compound & system & theory & remark & solute segregation energy, referenced to a substitutional site in bulk Rh (negative values favour segregation) [eV] \\
\hline
zinc at the Σ7 (321)[$\bar{1}$11] symmetric tilt grain boundary in fcc rhodium & substituting on the most open Rh site, one solute atom per 0.81 nm² & r2SCAN & this method missed its lab check & -0.05 \\